First-principles data

With HSE06 on r²SCAN geometries, we obtain for a Zn atom (neighbours O at 1.97, 2.01, 2.05 and 2.06 Å; nearest metal Zn at 2.79 Å; 4.61 Å from the defect) at an O vacancy (charge +1; the missing O was bonded to 1 Ga and 3 Zn; nearest metals Ga at 1.9 Å, Zn at 2.1 Å, Zn at 2.8 Å, Zn at 3.1 Å and Ga at 3.3 Å) in a-InGaZnO4 (cooling rate 3 K/ps) (remark: not checked against measurements; a learned potential made the glass; it may ionize in a larger cell; the isotropic part lacks core polarization; this form is never the stable one in HSE06) an isotropic ⁶⁷Zn hyperfine coupling of 13.4 MHz, a principal ⁶⁷Zn hyperfine value (smallest in size) of 12.8 MHz, a principal ⁶⁷Zn hyperfine value (middle in size) of 13.0 MHz and a principal ⁶⁷Zn hyperfine value (largest in size) of 14.5 MHz.
Calculations on a Zn atom (neighbours O at 2.02, 2.07, 2.12, 2.12 and 2.15 Å; nearest metal Zn at 3.02 Å; 4.41 Å from the defect) at interstitial H (charge 0; as H on metal; nearest metals Zn at 1.6 Å, Ga at 2.5 Å, Zn at 2.8 Å, Ga at 3.0 Å and In at 3.2 Å) in amorphous oxide with a metal composition of In:Ga:Zn = 1:3:2 with r2SCAN meta-GGA (remark: a learned potential made the glass; the structure isn't a minimum in HSE06; the isotropic part lacks core polarization; this form is never the stable one in HSE06) yield an isotropic ⁶⁷Zn hyperfine coupling of -5.0 MHz, a principal ⁶⁷Zn hyperfine value (smallest in size) of -4.3 MHz, a principal ⁶⁷Zn hyperfine value (middle in size) of -4.9 MHz and a principal ⁶⁷Zn hyperfine value (largest in size) of -5.7 MHz.